crystal & symmetry & case & method & remark & result \\
\hline
WCr2Si6 & C222 & - & GGA-PBEsol & - & a-axis lattice constant 4.473 Å; lattice parameter b 7.699 Å; lattice parameter c 6.406 Å; crystal density 6.870 g/cm3; mean distance to the closest neighbouring atom 2.463 Å; shortest nearest-neighbor distance 2.433 Å \\
Al8Se7S & Cm & Pb substituting for Al (site 8 of 8), 1 in 16 & LDA & doubtful: it includes the strain energy of another functional's geometry & substitution energy E$_{sub}$ 1.95 eV \\
InGaSe2 & P3m1 & Fe substituting for Ga (site 1 of 2), 1 in 8 & r2SCAN+D3(BJ) & doubtful: the moment doesn't fit the electron count, so bands are partly filled on this k-mesh & total magnetic moment per cell 4.798 μ_B; maximum atom-resolved spin moment 3.603 μ_B \\
CdMgSSe & P3m1, trigonal & - & SevenNet-0 (machine-learned potential) & - & formation energy per atom -0.98 eV atom⁻¹ \\